Computed values

DFT-r2SCAN predicts that a Zn atom (bonded to 4 O; 2.50 Å from the defect) at interstitial H (charge -1; as a hydroxyl; nearest metals Zn at 2.5 Å, Zn at 2.5 Å, In at 2.6 Å, Ga at 2.7 Å and Ga at 2.9 Å) in reduced-density amorphous InGaZnO4 (ρ = 5.53 g cm⁻³) (remark: such values missed their lab check; a learned potential made the glass; metals trap two of the electrons, and in HSE06 such forms are almost never as stable as charge +1) has a ⁶⁷Zn quadrupolar coupling constant C_Q of -14.8 MHz and an EFG asymmetry parameter η of 0.43.